First-principles data

Task: estimate the HSE result for a H_As center in ordered AlSb0.125As0.875 in F-43m (ordered alloy, 24g, Al×4 at 2.47 Å on average) (remark: a charge may not be stable).
Answer: lowest thermodynamically stable charge state -2 e